Task: estimate the PBEsol result for HfTiZrPd (P4mm).
Answer: elastic stiffness c13 114.0 GPa, elastic stiffness c33 144.9 GPa, elastic stiffness c44 79.79 GPa, isotropically averaged Drude plasma energy 3.985 eV, intraband plasma frequency ωp (E ∥ ab) 4.219 eV and direction-averaged ρλ 11.75 10⁻¹⁶ Ω m²

Q: What does optPBE-vdW give for MnSi2 (P6422)?
A: The elastic stiffness c13 is 125.0 GPa, the elastic stiffness c33 is 300.6 GPa, the elastic stiffness c44 is 74.89 GPa, the max. atomic spin moment ms is 1.082 μ_B, the Poisson's ratio (Voigt–Reuss–Hill average) is 0.274 and the longitudinal sound speed in the polycrystalline material is 7.689 km/s.

Task: estimate the PBEsol result for AgZn2AlTe4 (I-42m).
Answer: elastic stiffness c13 41.63 GPa, elastic stiffness c33 67.50 GPa, elastic stiffness c44 28.11 GPa, Poisson's ratio (Voigt–Reuss–Hill average) 0.318, longitudinal sound speed in the polycrystalline material 3.737 km/s and aggregate shear-wave velocity VS 1.930 km/s

Q: What does PBEsol give for K₅H₄F (R3̄m)?
A: The elastic stiffness c13 is 10.15 GPa, the elastic stiffness c33 is 31.89 GPa, the elastic stiffness c44 is 13.41 GPa, the Poisson's ratio (Voigt–Reuss–Hill average) is 0.214, the longitudinal sound speed in the polycrystalline material is 4.440 km/s and the aggregate shear-wave velocity VS is 2.678 km/s.

Task: estimate the PBEsol result for Fe₆InSi (P4/mmm).
Answer: elastic stiffness c13 186.9 GPa, elastic stiffness c33 196.9 GPa, elastic stiffness c44 147.8 GPa, max. atomic spin moment ms 2.634 μ_B, Poisson's ratio (Voigt–Reuss–Hill average) 0.345 and longitudinal sound speed in the polycrystalline material 5.837 km/s

Task: estimate the PBEsol result for Hf2MnFeRu4 (I4/mmm).
Answer: elastic stiffness c13 166.3 GPa, elastic stiffness c33 331.8 GPa, elastic stiffness c44 121.0 GPa, max. atomic spin moment ms 3.281 μ_B, Poisson's ratio (Voigt–Reuss–Hill average) 0.293 and longitudinal sound speed in the polycrystalline material 5.388 km/s

Task: estimate the PBEsol result for MgZn₇SSe₇ (P3m1).
Answer: elastic stiffness c13 38.17 GPa, elastic stiffness c33 120.5 GPa, elastic stiffness c44 20.23 GPa, Poisson's ratio (Voigt–Reuss–Hill average) 0.322, longitudinal sound speed in the polycrystalline material 4.440 km/s and aggregate shear-wave velocity VS 2.276 km/s

Task: estimate the r2SCAN result for TaCo₂Al (P4/mmm).
Answer: elastic stiffness c13 155.0 GPa, elastic stiffness c33 343.7 GPa, elastic stiffness c44 125.4 GPa, Poisson's ratio (Voigt–Reuss–Hill average) 0.296, longitudinal sound speed in the polycrystalline material 5.749 km/s and aggregate shear-wave velocity VS 3.093 km/s

Task: estimate the PBEsol result for CaAu₂Al (R3̄m).
Answer: elastic stiffness c13 39.91 GPa, elastic stiffness c33 54.60 GPa, elastic stiffness c44 23.30 GPa, isotropically averaged Drude plasma energy 6.767 eV, intraband plasma frequency ωp (E ∥ ab) 7.531 eV and intraband plasma frequency ωp (E ∥ c) 4.894 eV

Q: What does PBEsol give for InGaAl₃P₅ (R3m)?
A: The elastic stiffness c13 is 44.13 GPa, the elastic stiffness c33 is 160.6 GPa, the elastic stiffness c44 is 38.24 GPa, the Poisson's ratio (Voigt–Reuss–Hill average) is 0.274, the empirically predicted hardness HV is 6.564 GPa and the longitudinal sound speed in the polycrystalline material is 6.530 km/s.

Task: estimate the PBEsol result for ordered AlP₀.₄As₀.₆ (R3m).
Answer: elastic stiffness c13 41.27 GPa, elastic stiffness c33 150.7 GPa, elastic stiffness c44 36.89 GPa, Poisson's ratio (Voigt–Reuss–Hill average) 0.272, empirically predicted hardness HV 6.329 GPa and longitudinal sound speed in the polycrystalline material 6.459 km/s

Task: estimate the PBEsol result for Li₂NaAuO (P4/mmm).
Answer: elastic stiffness c13 19.28 GPa, elastic stiffness c33 82.43 GPa, elastic stiffness c44 22.67 GPa, Poisson's ratio (Voigt–Reuss–Hill average) 0.262, longitudinal sound speed in the polycrystalline material 3.756 km/s and aggregate shear-wave velocity VS 2.134 km/s

Q: What does HSE06 give for La₂AsTe (R3̄m)?
A: The elastic stiffness c13 is 49.05 GPa, the elastic stiffness c33 is 92.76 GPa, the elastic stiffness c44 is 52.44 GPa, the Poisson's ratio (Voigt–Reuss–Hill average) is 0.264, the longitudinal sound speed in the polycrystalline material is 4.206 km/s and the aggregate shear-wave velocity VS is 2.383 km/s.

Q: What does PBEsol give for Ca₂MgS₃ (P3̄m1)?
A: The elastic stiffness c13 is 41.00 GPa, the elastic stiffness c33 is 118.7 GPa, the elastic stiffness c44 is 47.82 GPa, the Poisson's ratio (Voigt–Reuss–Hill average) is 0.236, the longitudinal sound speed in the polycrystalline material is 6.763 km/s and the aggregate shear-wave velocity VS is 3.975 km/s.

Task: estimate the PBEsol result for HfTeCl2 (R3m).
Answer: elastic stiffness c13 42.78 GPa, elastic stiffness c33 102.4 GPa, elastic stiffness c44 34.15 GPa, Poisson's ratio (Voigt–Reuss–Hill average) 0.351, longitudinal sound speed in the polycrystalline material 3.953 km/s and aggregate shear-wave velocity VS 1.896 km/s

Q: What does BEEF-vdW give for RuRhGa₂ (P4/mmm)?
A: The elastic stiffness c13 is 132.7 GPa, the elastic stiffness c33 is 292.7 GPa, the elastic stiffness c44 is 88.85 GPa, the Poisson's ratio (Voigt–Reuss–Hill average) is 0.299, the longitudinal sound speed in the polycrystalline material is 5.440 km/s and the aggregate shear-wave velocity VS is 2.912 km/s.